First-principles data

rhombohedral CHf₄N₃ (No. 166) by r2SCAN -> K0 271 GPa
orthorhombic BaCdS₂ (barium cadmium sulfide) (No. 62) by r2SCAN+rVV10 -> K0 47 GPa
tetragonal intermetallic Li₂SrZn₄ (No. 139) by r2SCAN -> K0 40 GPa
monoclinic USc₅C₅ (uranium scandium carbide) (No. 12) by r2SCAN -> K0 150 GPa
Fe5Co3 (Im-3m) by r2SCAN -> K0 206 GPa
tetragonal BaTe₂ (barium ditelluride) (No. 140) by r2SCAN -> K0 31 GPa
rhombohedral Ge₈SeTe₇ (No. 160) by r2SCAN+rVV10 -> K0 37 GPa
TiMnFe4 (P3m1) by r2SCAN -> K0 96 GPa
orthorhombic Hf₂ZnN (hafnium zinc nitride) (No. 63) by r2SCAN -> K0 164 GPa
orthorhombic Sc₃TaN₄ (scandium tantalum nitride) (No. 65) by r2SCAN -> K0 248 GPa
zincblende gallium arsenide by r2SCAN+rVV10 -> K0 75 GPa; vs observed: bulk modulus = 75 GPa (cubic)
rhombohedral Ni₂O₆SbSc (No. 146) by r2SCAN -> K0 192 GPa